Calculations on the Si self-interstitial (Si(i)) in silicon (charge +1, spin 1/2, about C3v symmetry, nucleus: Si with 5 Si at 2.35 to 2.52 Å, 2.52 Å from the atom with the most spin, mean of 3 alike) with DD-PBE0 on HSE06 geometries (remark: this charge is never the stable one; the isotropic part lacks core polarization) yield an A_iso(²⁹Si) of -4.08 MHz and a ²⁹Si anisotropic HFCC A_aniso (A∥ = A_iso + 2A_aniso) of -0.55 MHz.